Calculated properties

C4H14O6P2Sn [P21/c] / r2SCAN+rVV10 / conduction-band effective mass 10° off the bc-plane normal: 1.2 m₀ / effective mass of electrons at an angle of 10° to the crystallographic c axis: 1.8 m₀ / electron effective mass along the b axis: 3.3 m₀